Calculated properties

Formula & Symmetry & Case & Theory & Remark & Result \\
\hline
a-SiO$_{2}$ (4.1 OH/nm²) & - & O atom (bonded to C and Hf, and to Si of the surface) of intact adsorbed Hf(OMe)4, coverage 0.69 per nm² & PBEsol ΔSCF on r2SCAN+rVV10 geometries & not checked against measurements; one small patch, and a learned potential made the glass; the surface is metastable, as it has a lower form & core-level O 1s binding-energy shift (relative to O bonded to C and Hf in gaseous Hf(OMe)4) 1.09 eV \\
CoSi & P213 & free-standing 0.98 nm diameter [111] nanowire, 54 atoms per repeat, as Co27Si27, 300 K, current along the wire & PBEsol on rescaled r2SCAN geometries & not checked against measurements; partly reconstructed from the ideal cut; the k-mesh may miscount a channel & ballistic conductance (Fermi level shifted by -0.2 eV) 1.95 G₀; ballistic conductance (Fermi level shifted by -0.1 eV) 1.72 G₀; ballistic conductance (Fermi level shifted by +0.1 eV) 1.19 G₀; ballistic conductance (Fermi level shifted by +0.2 eV) 1.43 G₀ \\
fluorite-type purple plague & - & r2SCAN structure & r2SCAN meta-GGA & - & ballistic conductance per area (across the (001) plane) 0.734 ×10¹⁵ S/m²; ballistic conductance per area (across the (110) plane) 0.715 ×10¹⁵ S/m²; ballistic conductance per area (across the (111) plane) 0.757 ×10¹⁵ S/m² \\
WCl$_{5}$ on clean Ir(111) & - & coverage 0.98 per nm², intact & r2SCAN+rVV10 & - & deformation energy of the surface 0.42 eV; deformation energy of the adsorbate 3.08 eV; interaction energy of the deformed adsorbate and surface -7.26 eV; nonlocal dispersion term of the adsorption energy -1.03 eV; zero-point energy change on adsorption 0.03 eV; highest harmonic wavenumber of the adsorbate 351 cm-1 \\
gas-phase dissociative ionization e⁻ + GeCl2(OtBu) → GeCl(OtBu) + Cl⁺ + 2 e⁻ & - & - & B2GP-PLYP-D3(BJ)//ωB97X-D3(BJ) & not checked against measurements & thermochemical threshold energy at 0 K 14.75 eV \\
bare, unpassivated (-111) surface of the monoclinic polymorph of HfO$_{2}$ & - & Cl atom (in ClMoO2; bonded to Mo) of the adsorbed product of the step MoO2Cl2 → MoO2Cl* + Cl*, coverage 0.76 per nm² & r2SCAN ΔSCF on r2SCAN+rVV10 geometries & its lab check passed, but had no case like this; the product may have lower forms & core-level Cl 2p3/2 binding energy (from the vacuum level of the adsorbate-free surface, calibrated to one measured line) 204.92 eV \\
substitutional chlorine impurity (Cl_O) in low-density (5.53 g cm⁻³) amorphous InGaZnO$_{4}$ & - & at an O site originally bonded to Ga at 1.86 Å, Zn at 1.96 Å, In at 2.11 Å & HSE06 hybrid DFT & a learned potential made the glass; not checked against measurements; one site in one model & reaction energy of filling the O vacancy (negative if favourable) (from ½Cl2, charge 0 when empty and +1 when filled, Fermi level at the conduction band minimum) -2.32 eV; reaction energy of filling the O vacancy (negative if favourable) (from ½Cl2, charge +2 when empty and +1 when filled, Fermi level at the conduction band minimum) -2.47 eV \\
gas-phase ligand exchange MoH2Cp2 + SiH2Cl2 → MoHCp2Cl + SiH3Cl & - & - & ωB97X-D3(BJ) & - & reaction entropy at 298 K and 1 bar -2.0 J/(mol K); zero-point contribution to the reaction enthalpy 0.5 kJ/mol \\
Si$_{30}$C$_{10}$O$_{55}$H$_{30}$ model of organosilicate glass (SiCOH) with a methyl-to-silicon ratio of 1:3 & - & reaction Si-CH3 + HF → Si-F + CH4 of one molecule with one Si-CH3 bond, at one 1.84 Å bond picked for a low transition state, with the attacked Si bonded to 3 O and 1 C, and the leaving C to 3 H and 1 Si at angles of 110°, 111° and 112° to the bond & transition-state theory on r2SCAN+rVV10 & not checked against measurements; the glass is a bond-switching model; no tunnelling or back reaction & log10 of the prefactor in s⁻¹ (including the zero-point term, 900 °C) 12.3 \\
gas-phase dissociation Zn(nBu) → Zn + nBu & - & - & B2GP-PLYP-D3(BJ)//ωB97X-D3(BJ) & not checked against measurements & bond dissociation energy at 0 K 0.46 eV \\
MoCl$_{5}$(a) + AlH$_{3}$(a) → AlH$_{3}$Cl(a) + MoCl$_{4}$(a) on a Mo(110) surface & - & - & r2SCAN+rVV10//rev-vdW-DF2 & the same calculation in rev-vdW-DF2 missed its lab check; only an estimate, as no saddle converged & activation barrier from the separately adsorbed reactants 0.63 eV \\
amorphous In-Ga-Zn oxide (In:Ga:Zn = 4:2:3) & - & O atom (bonded to 3 In at 2.04 to 2.12 Å), defect-free, quenched sample 2 & r2SCAN meta-GGA & such values missed their lab check; a learned potential made the glass & quadrupole coupling C_Q of ¹⁷O 6.24 MHz; field-gradient asymmetry η 0.27 \\
CuAu-ordered Ga$_{0.5}$Al$_{0.5}$As & - & Si atom occupying a Ga lattice site, an ordered alloy, with the pure elements as reservoirs & r2SCAN with HSE06 band edges & not checked against measurements & formation energy with Fermi level in mid gap 1.04 eV; most stable charge with Fermi level in mid gap 1 e \\
reaction TiBr* + H* → Ti* + HBr* on Al-terminated γ-TiAl(110) & - & - & harmonic transition-state theory on rev-vdW-DF2 & this method missed its lab check on barriers; only an estimate, as no saddle converged & log10 of the forward rate constant in s⁻¹ (200 °C, per site at unit coverages) -14.3; log10 of the forward rate constant in s⁻¹ (300 °C, per site at unit coverages) -9.5; log10 of the forward rate constant in s⁻¹ (400 °C, per site at unit coverages) -6.1; log10 of the backward rate constant in s⁻¹ (300 °C, per site at unit coverages) 12.0 \\
a-In$_{2}$O$_{3}$:O_i & - & at a site where it rests at charge 0 as a peroxide ion, with O bonded to In at 2.13 Å, and O bonded to In at 2.11 Å, In at 2.17 Å & DD-PBE0 & a learned potential made the glass; not checked against measurements, and a related check on crystals missed; a single hole may be bound too weakly; one site in one model; includes a lasting rearrangement of the glass & effective correlation energy U -0.69 eV \\
amorphous indium gallium zinc oxide with an atomic ratio of In:Ga:Zn = 2:1:2 & - & In atom (neighbours O at 2.12, 2.13, 2.16, 2.22, 2.24 and 2.35 Å; nearest metal Ga at 3.14 Å), defect-free, quenched sample 2 & HSE06 ΔSCF on r2SCAN geometries & not checked against measurements; a learned potential made the glass & core-level In 3d binding-energy shift (relative to its element's mean in the defect-free film) 0.07 eV \\
isolated neutral He–S diatomic system & - & lowest electronic state found, relative to the separate atoms & scalar-relativistic ωB97M-V & not checked against measurements & interaction energy (0.25 Å apart) 536.5 eV; interaction energy (0.3 Å apart) 383.0 eV; interaction energy (0.35 Å apart) 281.2 eV; interaction energy (0.4 Å apart) 208.2 eV; interaction energy (0.45 Å apart) 154.4 eV; interaction energy (0.5 Å apart) 114.7 eV \\
amorphous Si$_{3}$N$_{4}$ surface with 4.3 NH$_{2}$ and 4.3 NH groups per nm² & - & Zr atom (bonded to 3 N and 5 C, and to N of the surface) of intact adsorbed ZrCp(NMe2)3, coverage 0.86 per nm² & HSE06 ΔSCF on r2SCAN+rVV10 geometries & its lab check passed, but had no case like this; one small patch, and a learned potential made the glass; the surface is metastable, as it has a lower form; partly dissociated, with a bond stretched by over 18%; its calibration, in a metal, may not carry over; a bond of the surface opens; less sure for a transition metal in a compound & core-level Zr 3d5/2 binding energy (from the vacuum level of the adsorbate-free surface, calibrated to one measured line) 185.50 eV \\
gas-phase reaction SeHMe → Se + CH4 & - & - & CCSD(T)//PBE0-D3(BJ) & not checked against measurements & reaction enthalpy at 298 K 137.3 kJ/mol \\
B2 nickel monoaluminide & - & Si atom occupying a Ni lattice site & r2SCAN meta-GGA & not checked against measurements & relaxation volume 4.6 Å³; slope of the formation energy with tensile biaxial strain in the (001) plane -37 meV/%; slope of the formation energy with tensile strain under uniaxial stress along [100] -11 meV/% \\
amorphous In-Ga-Zn oxide (In:Ga:Zn = 1:3:2) & - & Ga atom (bonded to 4 O at 1.81 to 1.91 Å), defect-free, quenched sample 1 & r2SCAN with semicore states & such values missed their lab check; a learned potential made the glass & quadrupole coupling C_Q of ⁷¹Ga -24.1 MHz \\
the gas-phase dissociative electron attachment e⁻ + WH2 → WH + H⁻ & - & - & B2GP-PLYP-D3(BJ)//ωB97X-D3(BJ) & not checked against measurements & thermochemical threshold energy at 0 K 2.32 eV \\
aqueous conversion of [Fe(C2H4NO2)(H2O)4]²⁺ (octahedral, sextet, ligand bound by 1 O on N and 1 carbonyl O, protonated at amide N) to [Fe(C2H5NO2)(OH)(H2O)4]²⁺ (octahedral, sextet, ligand bound by 1 carbonyl O, protonated at O on N and amide N) & - & balanced by liquid water; ligand, in any protonation state: acetohydroxamate & ωB97M-V/SMD//B3LYP-D4 with no outer waters & not checked against measurements & standard Gibbs energy change at 25 °C 35.1 kJ/mol \\
gas-phase ion-pair formation e⁻ + Si(vinyl)2 → Si(vinyl)⁺ + C2H3⁻ + e⁻ & - & - & r2SCAN-D4//ωB97X-D3(BJ) & not checked against measurements & thermochemical threshold energy at 0 K 9.82 eV \\
single Ga atom on a freestanding h-BN monolayer with a tetravacancy made by removing one boron atom and its three nearest neighbours & - & - & RPBE on r2SCAN+rVV10 geometries & not checked against measurements; the top is a crossing of two electronic states & barrier to pass through the sheet from where it lands 2.89 eV \\
gaseous HfF4(NCMe) & - & name: (acetonitrile)tetrafluorohafnium & binary-encounter-Bethe (BEB) theory on Hartree-Fock orbitals with an ωB97M-V threshold & not checked against measurements; its ionization threshold is unsure; Hartree-Fock's electronic state may differ from DFT's & peak total electron-impact ionization cross section 12.3 Å²; electron energy at the peak of the ionization cross section 106 eV \\
monoclinic P21/c Hf$_{0.5}$Zr$_{0.5}$O$_{2}$ with 18.8% cation-site Fe doping and 4.69% of O sites vacant for charge compensation & - & stress-free, one quasi-random Hf13Zr13Fe6O61 cell & DFT (PBEsol) & the gap is narrow, which makes responses unsure; an electronic state is unsure & mean static permittivity (at fixed strain) 20.4; lowest principal static permittivity (at fixed strain) 17.5; middle principal static permittivity (at fixed strain) 21.5; highest principal static permittivity (at fixed strain) 22.2 \\
HfO2/SiO2 on Si(110) & - & Si atom (bonded to 4 O at 1.60 to 1.63 Å; 1.4 Å into the amorphous SiO2 from the Si/SiO2 interface at the channel's upper face) in a stack & r2SCAN ΔSCF on HSE06 geometries & atoms' shifts narrowly missed their lab check; one small model of the interface; the frozen core made Si's shifts 12% too large in test molecules; includes this model's interface dipole & core-level Si 2p binding-energy shift (relative to the mean line inside the Si) 3.10 eV \\
Ru (ruthenium) & - & - & r2SCAN + Boltzmann transport with electron-phonon scattering & this method missed its lab check on Hall coefficients for a constant mean free path & ordinary weak-field Hall coefficient at 295 K (negative if electron-like) (field along a) 1.86 ×10⁻¹⁰ m³/C; ordinary weak-field Hall coefficient at 295 K (negative if electron-like) (field along c) 1.93 ×10⁻¹⁰ m³/C; ordinary weak-field Hall coefficient at 295 K (negative if electron-like) (averaged over directions) 1.88 ×10⁻¹⁰ m³/C; phonon-limited Hall mobility at 295 K (from the means over directions) 30 cm²/(V s) \\
polar o-HfO$_{2}$ with 3.12% of the cations replaced by Sr and 1.56% of the O sites left vacant as compensation & - & (111) film at +2% biaxial strain, one quasi-random Hf31SrO63 cell & DFT (PBEsol) & not checked against measurements & lattice constant a 5.286 Å; lattice constant b 5.065 Å; lattice constant c 5.097 Å \\
the aqueous equilibrium [Ru(H2O)6]³⁺ + F⁻ ⇌ [RuF(H2O)5]²⁺ + H2O & - & - & PBE0-D3(BJ)/SMD//B3LYP-D4 with 12 explicit outer waters & the same calculation in ωB97M-V/SMD missed its lab check; the method's mean absolute error on like measurements is 2.2 log units & log10 of the binding constant at 25 °C 1.9 \\
polar o-HfO$_{2}$ with 3.12% of the cations replaced by Ba and 1.56% of the O sites left vacant as compensation & - & (001) film at +1% biaxial strain, one quasi-random Hf31BaO63 cell, single domain, axis 1 the long one and 3 along the polarization as counted from fluorite & DFT (PBEsol) & not checked against measurements & piezoelectric constant e33 -1.64 C/m²; piezoelectric constant e31 -2.14 C/m²; piezoelectric constant e32 -1.70 C/m²; piezoelectric constant e15 -0.41 C/m²; piezoelectric constant e24 0.49 C/m² \\